DFT-r2SCAN gives a (110)-oriented Mg9In14GeS32 surface (space group Cmm2) an IP of 6.11 eV.

r2SCAN+U gives the (10-14) surface of calcite-type FeBO3 (space group R-3c) an IP of 7.28 eV.